DFT results

Within r2SCAN+rVV10, an inhibitor layer of phenol (bound by phenol → C6H5O* + ½ H2) on Mo (110), bare (1.54 nm² supercell, coverage of 0.7 molecules/nm²) is found to have a vacuum level relative to the Fermi level, E_vac − EF of 4.27 eV.
Within r2SCAN+rVV10, Ru(0001) with 1 ML of H in fcc hollow sites (1.01 nm² surface unit cell) is found to have a vacuum level relative to the Fermi level, E_vac − EF of 5.07 eV.